Calculated properties

Crystal	Symmetry	System	Functional	Calculated bandgap [eV]
O6Pb2SnZr	Amm2	ε_biax = -2.25% in the (100) plane, all other strains zero	GGA-PBEsol	2.27
Al2InN6Sc3	C2	-3% strain applied along the [001] axis	PBE0	3.06